Simulation summary

Task: estimate the PBEsol+U+V (U and V by linear response) result for CrAsO4 [Cmcm] (element: Cr).
Answer: largest atomic magnetic moment from PBEsol+U+V 2.45 μ_B

Task: estimate the PBEsol+U+V (U and V by linear response) result for Cl₆LiTi₂ [P1̄, no. 2] (element: Ti).
Answer: largest atomic magnetic moment from PBEsol+U+V 1.20 μ_B

Task: estimate the PBEsol+U+V (U and V by linear response) result for Fe₂(SO₄)₂(OH)·H₂O [P1, no. 1] (element: Fe).
Answer: largest atomic magnetic moment from PBEsol+U+V 3.84 μ_B

Task: estimate the PBEsol+U+V (U and V by linear response) result for FeKSe₂ [C2/c, no. 15] (element: Fe).
Answer: largest atomic magnetic moment from PBEsol+U+V 3.51 μ_B

Q: What does PBEsol+U+V (U and V by linear response) give for CuF₇TiTl [P1̄, no. 2] (element: Cu)?
A: The largest atomic magnetic moment from PBEsol+U+V is 0.79 μ_B.

Task: estimate the PBEsol+U+V (U and V by linear response) result for spinel CdCr2O4 [Fd-3m] (element: Cr).
Answer: largest atomic magnetic moment from PBEsol+U+V 2.54 μ_B

Q: What does PBEsol+U+V (U and V by linear response) give for rhombohedral CoLaO₃ (element: Co)?
A: The largest atomic magnetic moment from PBEsol+U+V is 0.12 μ_B.

Q: What does PBEsol+U+V (U and V by linear response) give for FeO₄Sb [I4₁md, no. 109] (element: Fe)?
A: The largest atomic magnetic moment from PBEsol+U+V is 3.92 μ_B.